First-principles data

Compound  Space group  System  experimental value  Theory  Remark  Result
CsNa₂BN₂  I4/mmm  -  -  DFT (LDA)  -  formation energy per atom -0.89 eV/atom
TiPtNi₂  P4/mmm  -  -  SOGGA  -  θ_D^el 461.6 K
GeTe₂ (germanium ditelluride)  P3̄m1  fixed PtTe₂ cell  -  HISS  -  lowest zone-center optical phonon frequency (negative if imaginary) 114.6 cm⁻¹
Al2In2BiAsSb2  Fmm2  -  -  DFT-PBEsol  -  formation energy per atom -0.09 eV/atom
ordered In₀.₂Al₀.₈P₀.₆As₀.₄  R3m  pressurized to 3 GPa  -  PET-OMAD-S+D3(BJ) (machine-learned potential)  -  cell volume per atom 21.0 Å3/atom
ScZrZnCd  I4/mmm  fixed YZrZnCd cell  -  WC  -  DOS near E_F (about ±0.2 eV) 1.123 states/eV per atom
ordered Sn₀.₅Si₁.₅C₃  Cm  pressurized to 10 GPa  -  PET-OMat-S (machine-learned potential)  -  lowest zone-center optical phonon frequency (negative if imaginary) 116.7 cm⁻¹
Cs2PoBr2Cl4  I4/mmm  -  -  DFT-r2SCAN  -  formation energy per atom -1.57 eV/atom
Ag₃PtCu₂Al₂  Fmmm  -  -  DFT-PBEsol  -  formation energy per atom -0.21 eV/atom
Ca₂Mg₃La  P4/mmm  -  -  DFT-r2SCAN  -  DOS near E_F (about ±0.2 eV) 0.941 states/eV per atom; direction-averaged Drude plasma frequency 3.346 eV; intraband plasma energy for polarisation parallel to the basal plane 3.613 eV; Drude plasma energy ħω_p along the c axis 2.736 eV; orientation-averaged ρλ product 18.39 10⁻¹⁶ Ω m²; basal-plane ρλ 15.80 10⁻¹⁶ Ω m²
Be₄Te₃O  P4̄3m  -  -  DFT-PBEsol  -  cell volume per atom 17.3 Å3/atom
ScHfZnCd  P4mm  -  -  DFT-PBEsol  -  cell volume per atom 19.1 Å3/atom
RuSe₂ (ruthenium diselenide)  C2/m  -  RuSe2 (Pa-3): band gap 0.9 eV  HSE06+D3(BJ)  doubtful: the gap is so narrow that the bands may be crossed or inverted  calculated E_g 0.07 eV
ScTi5  P-62m  on the lattice of ScZr5  -  DFT-HSE06  -  calculated E_g 0.00 eV
HgCaC4N4S4  I-4  -  -  DFT-PBEsol  without LO-TO splitting  highest optical phonon frequency at Γ 2122 cm⁻¹
ordered ZnS₀.₂₅Se₀.₂₅Te₀.₅  Cm  under uniaxial strain of -1.5% in the [010] direction  -  DD-r²SCANH  -  calculated min. direct gap 1.582 eV